Calculated properties

Mg3Ga2N4 (C2/m) by r2SCAN meta-GGA -> ΔEf -0.60 eV per atom
KSnAs (P63mc) by r2SCAN+rVV10 -> calculated minimum direct energy gap 0.75 eV
BaCo2NbN3 (#14) by r2SCAN meta-GGA -> ΔEf -0.70 eV per atom
Bi2Mn2O3S2 (#139) by HSE06 hybrid DFT -> mean altermagnetic spin-splitting energy calculated with the HSE06 hybrid functional 0.575 eV